Computed values

tetragonal Ta3Ni4 in I4/mmm, -1.6% biaxial strain parallel to (110) by HSE06 → average DOS within approximately ±0.2 eV of the Fermi level 0.342 states/eV per atom